Calculated properties

With r2SCAN+rVV10, we obtain for Y4CTe2 [C2/m] an E_above_hull of 22 meV/atom, a cohesive energy of 5.39 eV atom⁻¹, an electronic density of states at the Fermi level N(E_F) of 0.29 per eV per atom, a bare Sommerfeld coefficient of 4.76 mJ/(mol K²) and a formation energy with SOC of -1.089 eV atom⁻¹.
With r2SCAN+U, we obtain for Y2Co(SO4)2(TeO3)2 [P-1] (300 K) a κ_L along a in a single 100 nm grain of 2.1 W/(m·K) and a b-axis κ_ph within one 100 nm crystallite of 1.6 W/(m·K).
Calculations on Zn on top of Ge(100) with r²SCAN yield an interfacial energy γ of 0.67 J m-2.
With r²SCAN, we obtain for Pd5Pt4Au [P4/mmm] a D_sw of 268 meV Å² and an exchange stiffness of 1.8 pJ/m.
Calculations on ordered TiFeIrGa0.5Al0.5 [P-4m2] with r²SCAN yield a principal component of the electric field gradient at the iridium site of -1.31 ×10²¹ V/m², an EFG asymmetry parameter η at the Ir site of 0.87, a size of the Ir NMR quadrupolar coupling C_Q of 25.8 MHz and a highest NQR transition frequency for Ir of 14.4 MHz.
With r2SCAN + spin-orbit coupling, we obtain for VAuGa2 [P4/mmm] a MAE density of -1.62 MJ/m³ and a magnetocrystalline anisotropy energy of -0.62 meV per magnetic atom.
With r2SCAN + spin-orbit coupling, we obtain for BaPdAs2 [Cmcm] (remark: The undoped crystal's own electrons and holes change the coefficient by 10 μV/K or more up to 10²¹ per cm³ at 300 K, up to 10²¹ at 600 K and up to 10²¹ at 900 K, and the second set's often at heavier doping and lower temperature too. Those values, of which some even have their sign reversed, hang on the overlap, and on giving electrons and holes the same relaxation time. r2SCAN can close a real gap) a thermoelectric power of the undoped crystal at 300 K with density-of-states scattering of -7 μV K⁻¹.
Calculations on TaFeNiIr [Pmmm] with r²SCAN yield a principal component of the electric field gradient at the iridium site of 6.00 ×10²¹ V/m² and an EFG asymmetry parameter η at the Ir site of 0.56.